## tetragonal GeO₂, N_O–V_O center, charge 0, spin 1/2, about C2v symmetry, nucleus: Ge with 5 O at 1.83 to 1.87 Å, with the most spin
PBEsol on HSE06 geometries results
remark: this charge is never the stable one; the isotropic part lacks core polarization
⁷³Ge isotropic HF parameter a: -144 MHz
b(⁷³Ge) (hyperfine tensor with A∥ = a + 2b): -3.95 MHz